DFT results

According to r²SCAN, chalcopyrite CuGaS2 (I-42d) has a ΔE for the lowest-energy site swap of two unlike atoms of 1.23 eV. According to HSE06+D3, Pb2HfO6 (P21/c) has a formation energy from the elements of -1.75 eV per atom.